chalcopyrite AgGaSe2 (I-42d), carriers: holes, per-atom: 0.1
functional: DFT (PBEsol)
superconducting T<sub>c</sub> at 0.1 holes/atom: 0.1 K
superconducting transition temperature from anisotropic theory with 0.1 holes per atom: 0.2 K
electron-phonon coupling constant λ at a doping of 0.1 holes per atom: 0.35
ω<sub>log</sub> at 0.1 holes/atom: 8.8 meV

CaZn<sub>3</sub>Te<sub>4</sub> (I-42m), carriers: holes, per-atom: 0.1
functional: DFT (PBEsol)
superconducting T<sub>c</sub> at 0.1 holes/atom: 3.3 K
superconducting transition temperature from anisotropic theory with 0.1 holes per atom: 3.3 K
electron-phonon coupling constant λ at a doping of 0.1 holes per atom: 1.21
ω<sub>log</sub> at 0.1 holes/atom: 3.2 meV

Ag2CdGeTe4 (I-4), carriers: holes, per-atom: 0.1
functional: DFT (PBEsol)
superconducting T<sub>c</sub> at 0.1 holes/atom: 0.0 K
superconducting transition temperature from anisotropic theory with 0.1 holes per atom: 0.0 K
electron-phonon coupling constant λ at a doping of 0.1 holes per atom: 0.33
ω<sub>log</sub> at 0.1 holes/atom: 6.6 meV

CdAs<sub>2</sub> (I4<sub>1</sub>22), carriers: holes, per-atom: 0.1
functional: DFT (PBEsol)
superconducting T<sub>c</sub> at 0.1 holes/atom: 8.0 K
superconducting transition temperature from anisotropic theory with 0.1 holes per atom: 8.2 K
electron-phonon coupling constant λ at a doping of 0.1 holes per atom: 1.21
ω<sub>log</sub> at 0.1 holes/atom: 7.4 meV